Calculated properties

IrCoGeSi (P21), (100) surface, 14.1 Å film by revPBE (remark: doubtful: it includes the strain energy of another functional's geometry) → surface energy 1.15 J/m²